formula, space group, method, result
ScNi4As2, P42/mnm, PBE, "ω_p,min over all directions 2.23 eV; largest principal value of the plasma frequency tensor 3.62 eV; root mean square Fermi velocity 2.60 10⁵ m/s; ρ × λ 18.3 10⁻¹⁶ Ω m²; minimum ρλ over the transport axes 11.0 10⁻¹⁶ Ω m²; (ρλ)_max (worst axis) 27.5 10⁻¹⁶ Ω m²"
HfSi, Cmcm, r²SCAN, "ω_p,min over all directions 3.64 eV; largest principal value of the plasma frequency tensor 4.15 eV; root mean square Fermi velocity 6.82 10⁵ m/s; ρ × λ 23.4 10⁻¹⁶ Ω m²; minimum ρλ over the transport axes 22.2 10⁻¹⁶ Ω m²; (ρλ)_max (worst axis) 25.0 10⁻¹⁶ Ω m²"
LiYIn2, Fm-3m, r²SCAN, "ω_p,min over all directions 5.04 eV; largest principal value of the plasma frequency tensor 5.04 eV; root mean square Fermi velocity 8.61 10⁵ m/s; ρ × λ 17.6 10⁻¹⁶ Ω m²; minimum ρλ over the transport axes 17.6 10⁻¹⁶ Ω m²; (ρλ)_max (worst axis) 17.6 10⁻¹⁶ Ω m²"
Hf3TcCl2, P4mm, r²SCAN, "ω_p,min over all directions 0.46 eV; largest principal value of the plasma frequency tensor 3.16 eV; root mean square Fermi velocity 2.92 10⁵ m/s; ρ × λ 23.8 10⁻¹⁶ Ω m²; minimum ρλ over the transport axes 16.1 10⁻¹⁶ Ω m²; (ρλ)_max (worst axis) 637.6 10⁻¹⁶ Ω m²"
LuRuIr2B4, P21/m, PBEsol, "ω_p,min over all directions 1.29 eV; largest principal value of the plasma frequency tensor 2.93 eV; root mean square Fermi velocity 2.90 10⁵ m/s; ρ × λ 37.4 10⁻¹⁶ Ω m²; minimum ρλ over the transport axes 18.2 10⁻¹⁶ Ω m²; (ρλ)_max (worst axis) 93.9 10⁻¹⁶ Ω m²"
KZnC3Sb, P-3m1, r2SCAN+rVV10, "ω_p,min over all directions 0.12 eV; largest principal value of the plasma frequency tensor 3.85 eV; root mean square Fermi velocity 5.65 10⁵ m/s; ρ × λ 34.7 10⁻¹⁶ Ω m²; minimum ρλ over the transport axes 23.2 10⁻¹⁶ Ω m²; charge-current spin polarization P_j (majority spin positive) 0.0 %"
D022 VAl3, -, PBE, "ω_p,min over all directions 1.14 eV; largest principal value of the plasma frequency tensor 1.39 eV; root mean square Fermi velocity 1.86 10⁵ m/s; ρ × λ 73.7 10⁻¹⁶ Ω m²; minimum ρλ over the transport axes 56.9 10⁻¹⁶ Ω m²; (ρλ)_max (worst axis) 86.4 10⁻¹⁶ Ω m²"
Pt5PbGe, P4/mmm, r²SCAN, "ω_p,min over all directions 2.40 eV; largest principal value of the plasma frequency tensor 2.58 eV; root mean square Fermi velocity 5.74 10⁵ m/s; ρ × λ 48.6 10⁻¹⁶ Ω m²; minimum ρλ over the transport axes 48.3 10⁻¹⁶ Ω m²; (ρλ)_max (worst axis) 49.2 10⁻¹⁶ Ω m²"